Boltzmann equation in r2SCAN+rVV10 run on BeGeAs2 in I-42d, temperature: 300 finished: mean lattice thermal conductivity in r2SCAN with dispersion forces at 300 K = 47.1 W/(m K), lattice thermal conductivity in its worst direction at 300 K by the Boltzmann equation in r2SCAN = 45.92 W/(m K), ratio of the best direction's lattice thermal conductivity to the worst's at 300 K by the Boltzmann equation in r2SCAN = 1.04, mean width of the phonons, as a share of their frequency, at 300 K by the Boltzmann equation in r2SCAN = 0.25 %, share of the lattice thermal conductivity that is tunnelling between modes at 300 K by the Boltzmann equation in r2SCAN = 0.29 %
r2SCAN+U run on NiSnSi₂O₇ in C2, temperature: 300 (remark: without scattering by spins) finished: lattice thermal conductivity in its best direction at 300 K by the Boltzmann equation in r2SCAN+U = 3.83 W/(m K), mean lattice thermal conductivity with one isotope of each element at 300 K by the Boltzmann equation in r2SCAN+U = 3.25 W/(m K), lattice thermal conductivity along a at 300 K by the Boltzmann equation in r2SCAN+U = 2.86 W/(m K), lattice thermal conductivity along b at 300 K by the Boltzmann equation in r2SCAN+U = 3.00 W/(m K), lattice thermal conductivity along c at 300 K by the Boltzmann equation in r2SCAN+U = 3.74 W/(m K)